First-principles data

## AlN2Zr (P-3m1)
PET-OMat-S (machine-learned potential) results
Voigt–Reuss–Hill shear modulus: 145.4 GPa
Hill Young's modulus E_H: 358.2 GPa
C11: 451.3 GPa
C12: 98.65 GPa
C13: 63.83 GPa
C33: 665.0 GPa

## CaFeO2 (P4/mmm)
WC results
DOS within ~0.2 eV of E_F: 0.421 states/eV per atom
mean Fermi velocity ⟨v_F⟩: 3.746 10⁵ m/s
spin polarization around the Fermi energy: -61.94 %
Voigt–Reuss–Hill shear modulus: 82.51 GPa
Hill Young's modulus E_H: 202.4 GPa
C11: 296.0 GPa